r2SCAN meta-GGA predicts that Li2Mg11Cd4Ge2Te18 (301) [#21] has a surface energy per unit area of 0.30 J/m². the study of doping limits (r²SCAN+rVV10, against HSE06's band edges) predicts that the barium strontium copper hydride BaSrCuH5 [#40] has an upper limit of the Fermi level under n-type doping, measured down from the CBM of 0.49 eV. r2SCAN meta-GGA gives the barium scandium oxide Ba4Sc6O13 [#45] a total magnetic moment per atom of 0.00 μB per atom. r²SCAN+rVV10 predicts that a (10-17) slab of Li3Sr2Bi intermetallic [#166] has a work function Φ of 2.75 eV. r²SCAN+rVV10 predicts that calcium magnesium nitride (CaMg2N2) [#164] has a ρ of 2.98 g/cc, a formation energy ΔEcp relative to the most competing phases of -56 meV/atom and a cohesive energy of the solid of 4.12 eV atom⁻¹. r2SCAN meta-GGA predicts that the (116) surface of La2MoO6 [I41/acd] has a surface energy per unit area of 0.59 J/m². r2SCAN meta-GGA predicts that LuB3C3 [#193] has a total magnetic moment per atom of 0.00 μB per atom. r2SCAN meta-GGA gives Ca2ZnAlO3(PO4) [#4] a ρ of 3.38 g/cc, a formation energy ΔEcp relative to the most competing phases of 74 meV/atom and a cohesive energy of the solid of 5.57 eV atom⁻¹.